First-principles data

| Crystal | Case | Theory | Remark | ΔZPE‡ (relative to the adsorbed state) [eV] | ZPE(TS) − ZPE(separated reactants) [eV] |
|---|---|---|---|---|---|
| dimerized Si(100)-(2×1) with one terminal Si-H bond per dimer atom | etch step (*Si)2(*SiH)SiF + HF(g) + H2O(g) → (*Si)(*SiH)SiF2 + *SiH + H2O(g) (HF breaking the Si-Si back bond, with H2O as the proton's relay; biaxially strained by +2%), 1.23 nm² surface cell | r2SCAN+rVV10 | the saddle covers only part of the step | -0.04 | 0.12 |